Calculated properties

crystal & space group & theory & calculated smallest valence-to-conduction band separation at the same k-point [eV] \\
\hline
potassium silyl & #160 & HSE06 hybrid DFT & 3.87 \\
anti-K2NiF4-type Sr$_{4}$Sb$_{2}$O & - & r2SCAN meta-GGA & 1.48 \\
Cs$_{2}$AgAuCl$_{6}$ & #139 & HSE06 hybrid DFT & 1.13 \\
RbKI$_{2}$O$_{6}$ & R3, #146 & HSE06 hybrid DFT & 4.06 \\
cubic Na3PSe4 & I-43m & r2SCAN meta-GGA & 1.54 \\
CsRbSnO$_{3}$ & #15 & HSE06 hybrid DFT & 3.78 \\
Li$_{2}$BeO$_{2}$ & #164 & r2SCAN meta-GGA & 6.15 \\
CuVMoO$_{6}$ & #8 & HSE06 hybrid DFT & 1.26 \\